| Formula | Symmetry | Case | Functional | Remark | Result |
|---|---|---|---|---|---|
| gaseous WF5(NCO) | - | name: pentafluoro(isocyanato)tungsten | binary-encounter-Bethe (BEB) theory on Hartree-Fock orbitals with an ωB97M-V threshold | not checked against measurements; Hartree-Fock's electronic state may differ from DFT's | peak total electron-impact ionization cross section 11.4 Å²; electron energy at the peak of the ionization cross section 118 eV |
| a-InGaZnO4 at a low density of 4.75 g/cm³ | - | O atom (bonded to 2 In and 1 Ga; 3.89 Å from the defect) at an O vacancy (charge +2; the missing O was bonded to 3 In; nearest metals In at 2.3 Å, In at 2.5 Å, In at 2.7 Å, Ga at 3.2 Å and Ga at 3.6 Å) | r2SCAN | not checked against measurements; a learned potential made the glass; without the cell's charged background, about 0.2 eV higher per unit of positive charge; with the core hole its sign may differ | initial-state O 1s binding-energy shift (relative to its element's mean in the defect-free film) 0.56 eV; initial-state O 1s binding-energy shift (relative to the same atom without the defect) 0.19 eV |
| the reaction TaNF* → TaN* + F* on N-terminated ε-TaN(10-11) | - | - | optB88-vdW//rev-vdW-DF2 | this method puts whole depositions too far uphill | reaction energy (each species adsorbed separately) 0.21 eV |
| zinc-blende boron nitride | - | F interstitial, most stable configuration on the diffusion path | PBEsol | depends on the cell's size; not checked against measurements | relaxation volume (charge +1, Fermi level at the valence band top) 10.4 Å³; relaxation volume (charge +1, Fermi level at the conduction band bottom) 10.9 Å³ |
| monoclinic P21/c ZrO2 doped with 6.25% Ge on the cation sites | - | lattice-matched to the polar phase's (111) plane under +2% biaxial strain, own minimum-energy orientation, cation disorder from a single Zr30Ge2O64 SQS | PBEsol | not checked against measurements | shortest edge of the pseudocubic cell 4.954 Å; middle edge of the pseudocubic cell 5.145 Å; longest edge of the pseudocubic cell 5.300 Å |
| Σ25 (430)[001] symmetric tilt grain boundary in diamond-cubic Ge | - | - | r2SCAN | not checked against measurements; may depend on the cell's size | work of separation 1.81 J/m² |
| near-interface oxygen vacancy in a-Al2O3/a-InGa3Zn2O8 | - | interface 2, depth 3.1 Å into a-Al2O3, first shell of 3 Al, Fermi energy at the a-InGa3Zn2O8 VBM, molecular O2 as reference | HISS | one site in one model; a lower structure may be missing; not checked against measurements | formation energy (charge +2) -3.41 eV |
| Y_ad on free-standing ML 2H-MoTe2 | - | - | r2SCAN+rVV10+SOC | such values missed their lab check | transition level above valence band (0/-1) 1.25 eV; transition level below conduction band (0/-1) -0.21 eV; transition level relative to the vacuum level (0/-1) -3.70 eV |
| clean Si(001)-(2×1) capped with a single atomic layer of P | - | neutral Ge atom on Si's site, 2.36 nm² supercell | r2SCAN+rVV10 | - | mean length of the Ge atom's bonds to the host (in the second atomic layer) 2.43 Å; mean length of the Ge atom's bonds to the host (in the third atomic layer (between the dimer rows)) 2.44 Å; mean length of the Ge atom's bonds to the host (in the third atomic layer (under a dimer row)) 2.34 Å; mean length of the Ge atom's bonds to the host (in the fourth atomic layer (between the dimer rows)) 2.42 Å; mean length of the Ge atom's bonds to the host (in the fourth atomic layer (under a dimer row)) 2.35 Å; mean length of the Ge atom's bonds to the host (in the sixth atomic layer) 2.39 Å |
| the reaction CHNH2* → CHNH* + H* on Si-terminated MnP-type RhSi(011) (axes b < a < c) | - | - | optB88-vdW//rev-vdW-DF2 | not checked against measurements | reaction energy (each species adsorbed separately) -0.17 eV |
| the gas-phase dissociative ionization e⁻ + GaH3(PMe3) → GaH3 + PMe3⁺ + 2 e⁻ | - | - | r2SCAN-D4//ωB97X-D3(BJ) | not checked against measurements | thermochemical threshold energy at 0 K 8.65 eV |
| cubic magnesia (MgO) | Fm-3m | O primary knock-on atom (PKA), 24.8 eV PKA bonded to 6 Mg, 184-atom supercell, 0 K, recoil along [-0.24 -0.73 1], 37° from the direction to a bonded neighbor, impact parameter 0.7 Å relative to the O atom 2.9 Å ahead, single trajectory | r2SCAN molecular dynamics | - | time of the highest potential energy 52.7 fs; distance of the struck atom from its site (at the highest potential energy) 3.28 Å; closest Mg-Mg approach in the cell 2.35 Å; closest Mg-O approach in the cell 1.44 Å; closest O-O approach in the cell 1.35 Å |
| F/Al(111) penetration TS | - | θ_F = 2.0 atoms/nm², between the lowest surface minimum and the lowest subsurface minimum at depth ≤ 2.15 Å | rev-vdW-DF2 | - | vibrational frequency of F in the fixed host (lower of two modes across the path) 183 cm⁻¹; vibrational frequency of F in the fixed host (higher of two modes across the path) 184 cm⁻¹ |
| reaction ZnH(SiH3)(g) → ZnH(g) + SiH3(g) | - | - | ωB97M-V//ωB97X-D3(BJ) | not checked against measurements | bond dissociation energy at 0 K 2.98 eV |
| IrCl3(NH2) → IrCl2(NH2) + Cl (gas phase) | - | - | CCSD(T)//ωB97X-D3(BJ) | not checked against measurements | bond dissociation energy at 0 K 2.32 eV |
| amorphous In-Ga-Zn-O (In:Ga:Zn = 4:1:1) | - | In atom (bonded to 6 O; to 5 O without the defect; 2.34 Å from the defect) at interstitial H (charge -1; as a hydroxyl; nearest metals In at 2.3 Å, Zn at 2.4 Å, In at 2.5 Å, Zn at 2.5 Å and In at 2.7 Å) | LAK on r2SCAN geometries | such values missed their lab check, which had only other elements; a learned potential made the glass; it may ionize in a larger cell; metals trap two of the electrons, and in HSE06 such forms are almost never as stable as charge +1; the sign means little, as η is near 1 | quadrupole coupling C_Q of ¹¹⁵In -243 MHz |
| bare Ru(0001) slab | - | reaction Ru(tmm)(CO)3 → Ru(tmm)(CO)2* + CO* (Ru(tmm)(CO)3 = tricarbonyl(trimethylenemethane)ruthenium) at a full inhibitor layer of pentanenitrile (bound by BuCN → C5H8N* + ½ H2; 2.5 per nm²), less one molecule per cell,, surface cell area 1.57 nm² | rev-vdW-DF2//r2SCAN+rVV10 | not checked against measurements; a higher saddle may lie on the way; an unconfirmed saddle; the inhibitors move aside, over an unknown barrier | transition-state energy (relative to the separated reactants) -2.60 eV; activation barrier (from the adsorbed state) 0.22 eV; shift of the transition-state energy by the inhibitor (inhibited less uninhibited surface, each at its best site) 0.74 eV |
| gaseous MoCl3 | - | name: molybdenum trichloride | CCSD(T)//ωB97X-D3(BJ) | not checked against measurements | vertical ionization energy 9.13 eV; adiabatic ionization energy 8.98 eV; vertical electron affinity 1.76 eV; adiabatic electron affinity 2.48 eV; anion vertical detachment energy 3.11 eV |
| TiCpCl2 adsorbed on N/Ti-terminated TiN(100) | - | - | RPBE//rev-vdW-DF2 | the same calculation in rev-vdW-DF2 missed its lab check | formation energy (against Ti(s), CH4(g), HCl(g) and H2(g)) 2.41 eV |
| first intermediate in the aqueous cleavage of the Ge-Ge bond of Ge(GeH3)2F-GeH3 (a cluster model of germanium) by HF2⁻ | - | 3 further explicit waters, etchant at 1 mol/L, associative path; at this point: adduct | B3LYP-D4/C-PCM | - | Ge-Ge distance (bond to the leaving group) 2.441 Å |
| AlMe2Cl adsorbed on bare α-Al2O3(1-102) | - | molecularly adsorbed at 0.82 per nm² | rev-vdW-DF2//r2SCAN+rVV10 | not checked against measurements; counts from the monomer, though the vapour can be largely dimers | adsorption energy (negative if bound) -2.68 eV |
| non-crystalline In-Ga oxide of metal composition In:Ga = 2:1 | - | O atom (bonded to 3 In and 1 Ga; 3.27 Å from the defect) at an O vacancy (charge 0; the missing O was bonded to 1 In and 2 Ga; nearest metals In at 1.7 Å, Ga at 1.8 Å, Ga at 2.5 Å, Ga at 3.3 Å and In at 3.4 Å) | HSE06 on r2SCAN geometries | such values missed their lab check; a learned potential made the glass; includes a lasting rearrangement of the glass | quadrupole coupling C_Q of ¹⁷O -2.53 MHz |
| layered hexagonal (held flat) AlN with B on 20.8% of the cation sites | - | stress-free, one quasi-random Al38B10N48 cell | PBEsol | the same calculation in HSE06 missed its lab check | calculated band gap (counting any defect levels) 3.08 eV |
| vacuum-separated HfO2 (001) slab containing 4 cation layers and constructed from the monoclinic structure (space group P21/c) | - | after adsorption of 2 H2O per 26 Å² on each of the two surfaces | one-shot HSE06 on r2SCAN+rVV10 orbitals and geometries | not checked against measurements; sensitive to the arrangement of H; the k-mesh can miss a band edge | ionisation energy (mean of both faces) 7.17 eV; electron affinity (mean of both faces) 1.19 eV; calculated band gap (counting any surface states) 5.97 eV |